Simulation summary

When Cr2Ge2STe3 (R3m, #160) is calculated with SevenNet-0 (machine-learned potential) (remark: doubtful: it relaxed to a cell whose proportions differ from the given one's by over 8%), the bulk modulus B is 63 GPa.